Computed values

Formula  Functional  Lattice constant a [Å]  Lattice constant c [Å]  measured
gallium nitride  revTPSS  3.205  5.216  a = 3.19, c = 5.189 Å